When Li3NbS2Se2 in Cmm2 (+1.6% biaxial strain in the (100) plane) is calculated with r2SCAN meta-GGA (remark: doubtful), the hole effective mass (harmonic mean over directions) is 1.899 m_0.

When Ag$_{3}$CoC$_{6}$N$_{6}$ in P$\bar{3}$1m, No. 162 is calculated with r2SCAN meta-GGA (remark: doubtful: two programs disagree under PBEsol), the hole effective mass (harmonic mean over directions) is 1.155 m_0.

When SnLa$_{2}$SrO$_{6}$ in R$\bar{3}$, No. 148 is calculated with LAK, the hole effective mass (harmonic mean over directions) is 1.268 m_0.

When SrGeV$_{2}$O$_{8}$ in P$\bar{3}$, No. 147 is calculated with DFT (PBEsol) (remark: doubtful), the hole effective mass (harmonic mean over directions) is 2.373 m_0.

We ran r2SCAN meta-GGA on Ba2GaNbO6 in P4/mmm (-1.6% uniaxial strain along [100]) (remark: doubtful) and found that its hole effective mass (harmonic mean over directions) is 1.493 m_0.

When GeSi$_{5}$ in P2/c, No. 13 (+1% biaxial strain in the (001) plane) is calculated with GFN1-xTB (tight binding), the hole effective mass (harmonic mean over directions) is 0.283 m_0, the elastic strain energy is 1.731 meV atom⁻¹ and the ⟨σ$_{∥}$⟩ (tension positive) is 1.223 GPa.

When C$_{19}$H$_{14}$F$_{6}$N$_{2}$ in P$\bar{1}$, No. 2 is calculated with DFT-LDA (remark: doubtful: the cell isn't fully relaxed), the hole effective mass (harmonic mean over directions) is 3.823 m_0.

We ran r2SCAN meta-GGA on Cu$_{2}$MgSiSe$_{4}$ in Pmn2$_{1}$, No. 31 (+1% uniaxial strain along [010]) and found that its hole effective mass (harmonic mean over directions) is 0.542 m_0, its elastic strain energy is 0.421 meV atom⁻¹ and its σ (uniaxial, tension positive) is 0.664 GPa.

When C$_{6}$Br$_{6}$ in P2$_{1}$/c, No. 14 (+0.75% biaxial strain in the (100) plane) is calculated with r2SCAN+D3(BJ)-ATM+SOC, the hole effective mass (harmonic mean over directions) is 2.353 m_0.

We ran DFT (PBEsol) on SnLi$_{2}$RbCsO$_{4}$ in P$\bar{1}$, No. 2 (remark: doubtful) and found that its hole effective mass (harmonic mean over directions) is 5.159 m_0.

When Tl4HClBr2 in P2/m (on the lattice of Cs4HClBr2) is calculated with r2SCAN meta-GGA (remark: doubtful), the hole effective mass (harmonic mean over directions) is 1.432 m_0.

We ran r2SCAN+D3(BJ) on CO2-III in Cmce (+2.4% uniaxial strain along [100], other dimensions held) and found that its hole effective mass (harmonic mean over directions) is 2.835 m_0, its elastic strain energy is -0.176 meV atom⁻¹ and its σ (uniaxial, tension positive) is 0.411 GPa.

We ran mTASK on SnZrS$_{2}$Se$_{2}$ in P$\bar{3}$m1, No. 164 and found that its hole effective mass (harmonic mean over directions) is 0.413 m_0.

Measurements on unstrained CdSe (P63mc) find a hole mass of 0.6 m_e. We ran r2SCAN meta-GGA on wurtzite CdSe in P63mc (+1.2% uniaxial strain along [1-100]) and found that its hole effective mass (harmonic mean over directions) is 0.285 m_0, its elastic strain energy is 0.549 meV atom⁻¹ and its σ (uniaxial, tension positive) is 0.515 GPa.

When HgAgPS$_{4}$ in I$\bar{4}$, No. 82 (on the lattice of NaHgPS4) is calculated with r2SCAN meta-GGA (remark: doubtful), the hole effective mass (harmonic mean over directions) is 0.904 m_0.

We ran TPSS on HfAu$_{3}$NaTe$_{4}$ in P$\bar{4}$3m, No. 215 and found that its hole effective mass (harmonic mean over directions) is 0.331 m_0.